Calculations on O3-sodium chromite with r²SCAN+U yield a largest atomic moment of 2.45 μB, a magnetisation of 0.00 T and a lead of parallel spins over the best other order of -19 meV per magnetic atom.
Calculations on Cu2(AsO4)Cl (P2_1/m, no. 11) with r²SCAN yield a largest atomic moment of 0.68 μB.
With r²SCAN+U, we obtain for RbAgMnF6 (F-43m) a largest atomic moment of 2.63 μB, a magnetisation of 0.00 T and a lead of parallel spins over the best other order of -3 meV per magnetic atom.
Calculations on SrMnF5 (Immm, no. 71) with r²SCAN+U yield a largest atomic moment of 3.25 μB, a magnetisation of 0.00 T and a lead of parallel spins over the best other order of -27 meV per magnetic atom.